[ωB97X-D3(BJ)] activated complex through which N2H4 oxidatively adds to MoCl4 in the gas phase to yield Mo(NH2)2Cl4, triplet path, step 2 of 2: scissile N–N bond distance = 1.91 Å, MBO of the breaking N–N bond = 0.51, Mo–N distance for the shorter bond formed in the reaction = 2.01 Å, Mo–N bond order (Mayer) for the shorter of the bonds formed in the reaction = 0.88, Mo···N separation for the longer bond made in the reaction = 2.19 Å, molybdenum–nitrogen Mayer bond order for the longer bond formed during the reaction = 0.56
[ωB97X-D3(BJ)] activated complex through which N2H4 oxidatively adds to RhCl(CO) in the gas phase to yield Rh(NH2)2Cl(CO), singlet path (remark: spin-contaminated): r_N–N (bond being broken) = 1.94 Å, Mayer BO (N-N, breaking) = 0.57, Rh-N distance (shorter forming bond) = 1.94 Å, Rh-N Mayer bond order (shorter forming bond) = 0.83, Rh-N distance (longer forming bond) = 2.23 Å, Rh-N Mayer bond order (longer forming bond) = 0.51